Q: What does harmonic transition-state theory on RPBE//rev-vdW-DF2 give for the surface step SiH$_3$SiH$_2$SiH$_2$* → SiH$_2$SiH$_2$* + SiH$_3$* on molybdenum/silicon-terminated tetragonal MoSi$_2$(110)?
A: The log10 of the reverse rate constant in s⁻¹ at 300 °C, per site at unit coverages is 10.3.

Task: estimate the harmonic transition-state theory on r2SCAN+rVV10//rev-vdW-DF2 result for the conversion of adsorbed CHC(O)CC(O)O and adsorbed oxygen into adsorbed CC(O)CC(O)O and adsorbed OH on Ir(100) (remark: the same calculation in rev-vdW-DF2 missed its lab check on barriers).
Answer: log10 of the reverse rate constant in s⁻¹ at 300 °C, per site at unit coverages 8.5

Q: What does harmonic transition-state theory on r2SCAN+rVV10//rev-vdW-DF2 give for the dissociation of adsorbed Si$_3$H$_8$ into adsorbed SiH$_3$SiH$_2$ and SiH$_3$ on Ni/Si-terminated NiSi(010) (lattice parameters b < a < c) (remark: the same calculation in rev-vdW-DF2 missed its lab check on barriers; a pose with a barely broken bond is lower)?
A: The log10 of the reverse rate constant in s⁻¹ at 300 °C, per site at unit coverages is -2.8.

Task: estimate the harmonic transition-state theory on r2SCAN+rVV10//rev-vdW-DF2 result for Si$_3$H$_8$* dissociation to SiH$_3$SiH$_2$* and SiH$_3$* on the Si-terminated CoSi$_2$(111) surface at a precoverage of 5.4 Co nm⁻² (slab cell with a surface area of 1.12 nm²) (remark: the same calculation in rev-vdW-DF2 missed its lab check on clean surfaces' barriers; may include the slab's own magnetism; the program warned about an electronic state; the path may rise further; only an estimate, as no saddle converged).
Answer: log10 of the reverse rate constant in s⁻¹ at 300 °C, per site at unit coverages -12.2

Task: estimate the harmonic transition-state theory on optB88-vdW//rev-vdW-DF2 result for the SiCl$_4$* → SiCl$_3$* + Cl* step on PtSi(011) with Si termination, axes b < a < c, and 10.1 Pt per nm² preadsorbed (slab cell with a surface area of 1.58 nm²) (remark: the same calculation in rev-vdW-DF2 missed its lab check on clean surfaces' barriers; the surface itself rearranges; an adsorbed state may be short-lived).
Answer: log10 of the reverse rate constant in s⁻¹ at 300 °C, per site at unit coverages -4.6

Task: estimate the harmonic transition-state theory on optB88-vdW//rev-vdW-DF2 result for dissociation of adsorbed HCl into Cl* and H* on Ru(0001) at a Cl precoverage of 6.9 nm⁻² (slab cell with a surface area of 1.02 nm²) (remark: the same calculation in rev-vdW-DF2 missed its lab check on clean surfaces' barriers; the saddle is mainly another motion than the bond's breaking).
Answer: log10 of the reverse rate constant in s⁻¹ at 300 °C, per site at unit coverages 6.0

Q: What does harmonic transition-state theory on rev-vdW-DF2 give for scission of surface-bound CCHCHCC into surface-bound CHCHC and C2 on the Si/Ti termination of Ti$_5$Si$_3$(0001) (remark: this method missed its lab check on barriers; the program warned about an electronic state; an adsorbed atom has sunk below the surface)?
A: The log10 of the reverse rate constant in s⁻¹ at 300 °C, per site at unit coverages is -16.2.

Task: estimate the harmonic transition-state theory on optB88-vdW//rev-vdW-DF2 result for the reaction SiH3Cl* → SiH3* + Cl* on Si-terminated C54-TiSi2(111) precovered with 3.7 N(CH3)2 per nm² (1.36 nm² cell) (remark: the same calculation in rev-vdW-DF2 missed its lab check on clean surfaces' barriers; the layer rearranges into a higher form than its reference, and a lower one may exist).
Answer: log10 of the reverse rate constant in s⁻¹ at 300 °C, per site at unit coverages 3.8 and log10(reaction probability per collision from the gas) at 300 °C, site blocking by the layer ignored -8.1

Task: estimate the harmonic transition-state theory on RPBE//rev-vdW-DF2 result for the reaction CO2* → CO* + O* on Rh(111) precovered with 9.9 O per nm² (1.01 nm² cell) (remark: the layer rearranges into a higher form than its reference, and a lower one may exist; the search may have missed a lower arrangement of the layer).
Answer: log10 of the reverse rate constant in s⁻¹ at 300 °C, per site at unit coverages 3.7

Task: estimate the harmonic transition-state theory on r2SCAN+rVV10//rev-vdW-DF2 result for the elementary step N$_2$O* → N$_2$* + O* on Cl-covered Mo(110) with 8.9 preadsorbed Cl atoms per nm² (slab cell with a surface area of 1.12 nm²) (remark: the same calculation in rev-vdW-DF2 missed its lab check on clean surfaces' barriers; the layer rearranges into a higher form than its reference, and a lower one may exist; the barrier may be far too high, as the path may not begin at the reactant's lowest pose).
Answer: log10 of the reverse rate constant in s⁻¹ at 300 °C, per site at unit coverages -20.2

Q: What does harmonic transition-state theory on RPBE//rev-vdW-DF2 give for the reaction SiH2I2* → SiHI2* + H* on Si-terminated IrSi(011) (axes b < a < c) precovered with 4.4 PF3 per nm² (slab cell with a surface area of 1.57 nm²) (remark: an adsorbed state may be short-lived; the barrier may be too low, as DFT didn't follow the whole path)?
A: The log10 of the reverse rate constant in s⁻¹ at 300 °C, per site at unit coverages is 4.3.

Task: estimate the harmonic transition-state theory on rev-vdW-DF2 result for the decomposition of HF* to F* and H* on the (110) surface of Al$_3$Ti, Al-terminated and precovered with 15.0 F per nm² (slab cell with a surface area of 1.4 nm²) (remark: this method missed its lab check on clean surfaces' barriers; the surface itself rearranges; the layer rearranges into a higher form than its reference, and a lower one may exist; an adsorbed state may be short-lived; the layer has a lower arrangement that the search missed; the barrier may be too high, as the path starts above the reactants' lowest state; counts from the reactant's rearranged layer; the top may be too high, as its layer is in a higher form than the reactant's; may include a further rebuilding of the surface; a lower path, on which other bonds change too, may exist; the saddle is mainly another motion than the bond's breaking).
Answer: log10 of the reverse rate constant in s⁻¹ at 300 °C, per site at unit coverages -15.5

Q: What does harmonic transition-state theory on r2SCAN+rVV10//rev-vdW-DF2 give for the transfer of one chlorine atom from SiHCl$_3$* to the surface, leaving SiHCl$_2$*, on Co/Si-terminated CoSi(100) at an initial coverage of 20.5 Co* per nm² (slab cell with a surface area of 1.17 nm²) (remark: the same calculation in rev-vdW-DF2 missed its lab check on clean surfaces' barriers; the energy of spin polarization is rev-vdW-DF2's; an adsorbed state may be short-lived; the slab's lower magnetic state isn't used; further bonds break past the saddle)?
A: The log10 of the reverse rate constant in s⁻¹ at 300 °C, per site at unit coverages is -13.6.

Q: What does harmonic transition-state theory on RPBE//rev-vdW-DF2 give for the dissociation of adsorbed N(CH$_3$)$_2$ into adsorbed CH$_3$NCH$_2$ and H on the N-covered, Si-terminated NbSi$_2$(10$\bar{1}$2) surface (5.9 N nm⁻²) (slab cell with a surface area of 1.53 nm²) (remark: the surface itself rearranges; the layer rearranges into a lower form than its reference; the layer has a lower arrangement that the search missed; the barrier may be too low, as DFT didn't follow the whole path)?
A: The log10 of the reverse rate constant in s⁻¹ at 300 °C, per site at unit coverages is 5.4.

Task: estimate the harmonic transition-state theory on r2SCAN+rVV10//rev-vdW-DF2 result for the reaction MoCp2* + H* → Mo(Cp)* + CpH* on Mo/N-terminated β-Mo2N(001) (remark: the same calculation in rev-vdW-DF2 missed its lab check on barriers; a lower path, on which other bonds change too, may exist; only an estimate, as no saddle converged).
Answer: log10 of the reverse rate constant in s⁻¹ at 300 °C, per site at unit coverages -6.2

Q: What does harmonic transition-state theory on rev-vdW-DF2 give for the reaction Co(tmeda)(C2H5)Cl* → Co(tmeda)(C2H4)Cl* + H* on Co(0001) (tmeda: tetramethylethylenediamine) (remark: this method missed its lab check on barriers; a bond is so stretched that an adsorbate may be little more than its pieces; the barrier may be far too high, as the path may not begin at the reactant's lowest pose; further bonds break past the saddle)?
A: The log10 of the reverse rate constant in s⁻¹ at 300 °C, per site at unit coverages is -6.2.

Q: What does harmonic transition-state theory on RPBE//rev-vdW-DF2 give for the reaction Hf(MeCp)2* → Hf(cyclo[C(CH2)CHCHCHCH])(MeCp)* + H* on Si-terminated HfSi(210) (axes b < c < a) (remark: an adsorbate's ring lies on the surface, and has nearly left its metal; the barrier may be too low, as DFT didn't follow the whole path)?
A: The log10 of the reverse rate constant in s⁻¹ at 300 °C, per site at unit coverages is 6.6.

Q: What does harmonic transition-state theory on rev-vdW-DF2 give for the decomposition of adsorbed COH into adsorbed OH and adsorbed C on Al/Cu-terminated θ-CuAl$_2$(101) (remark: this method missed its lab check on barriers; the surface itself rearranges; a lower minimum than the products' lies just after the saddle)?
A: The log10 of the reverse rate constant in s⁻¹ at 300 °C, per site at unit coverages is -2.0.

Task: estimate the harmonic transition-state theory on r2SCAN+rVV10//rev-vdW-DF2 result for the dissociation of HCN* into CN* and H* on the Si-terminated Mo$_3$Si(110) surface precovered with 17.7 Si atoms/nm² (slab cell with a surface area of 1.35 nm²) (remark: the same calculation in rev-vdW-DF2 missed its lab check on clean surfaces' barriers; the surface itself rearranges; the layer rearranges into a lower form than its reference; the search may have missed a lower arrangement of the layer; the saddle is mainly another motion than the bond's breaking).
Answer: log10 of the reverse rate constant in s⁻¹ at 300 °C, per site at unit coverages 7.3

Q: What does harmonic transition-state theory on optB88-vdW//rev-vdW-DF2 give for the conversion of adsorbed CH$_3$OH and adsorbed fluorine into adsorbed CH$_3$O and adsorbed HF on Pt(111) (remark: the same calculation in rev-vdW-DF2 missed its lab check on barriers)?
A: The log10 of the reverse rate constant in s⁻¹ at 300 °C, per site at unit coverages is 11.9.

Q: What does harmonic transition-state theory on r2SCAN+rVV10//rev-vdW-DF2 give for dissociation of adsorbed Si$_2$H$_6$ into 2 adsorbed SiH$_3$ on the Si-terminated TaSi$_2$(10$\bar{1}$2) surface precovered with 9.2 Cl per nm² (slab cell with a surface area of 1.53 nm²) (remark: the same calculation in rev-vdW-DF2 missed its lab check on clean surfaces' barriers; the surface itself rearranges; the layer rearranges into a higher form than its reference, and a lower one may exist; the layer has a lower arrangement that the search missed; counts from the reactant's rearranged layer; the top may be too high, as its layer is in a higher form than the reactant's; may include a further rebuilding of the surface; the layer is metastable; only an estimate, as no saddle converged)?
A: The log10 of the reverse rate constant in s⁻¹ at 300 °C, per site at unit coverages is -0.3.

Q: What does harmonic transition-state theory on RPBE//rev-vdW-DF2 give for the reaction Zr(N(CH3)2)3(Cp)* → Zr(cyclo[CCHCHCHCH])(N(CH3)2)3* + H* on Si-terminated ZrSi2(021) (axes c < a < b)?
A: The log10 of the reverse rate constant in s⁻¹ at 300 °C, per site at unit coverages is 0.6 and the log10 of the reactive sticking coefficient at 300 °C is -23.0.

Q: What does harmonic transition-state theory on r2SCAN+rVV10//rev-vdW-DF2 give for the reaction Al(CH3)3F* → Al(CH3)2F* + CH3* on Al/Ru-terminated RuAl(110) (remark: the same calculation in rev-vdW-DF2 missed its lab check on barriers; the slab's lower magnetic state isn't used)?
A: The log10 of the reverse rate constant in s⁻¹ at 300 °C, per site at unit coverages is 2.4.

Task: estimate the harmonic transition-state theory on r2SCAN+rVV10//rev-vdW-DF2 result for the reaction SiH$_2$I$_2$* → SiH$_2$I* + I* on Si-terminated tetragonal WSi$_2$(112) precovered with 4.8 CH$_3$ per nm² (slab cell with a surface area of 1.24 nm²) (remark: the same calculation in rev-vdW-DF2 missed its lab check on clean surfaces' barriers; the surface itself rearranges; the barrier may be too high, as the path starts above the reactants' lowest state; the layer rearranges into a higher form than its reference, and a lower one may exist).
Answer: log10 of the reverse rate constant in s⁻¹ at 300 °C, per site at unit coverages -0.8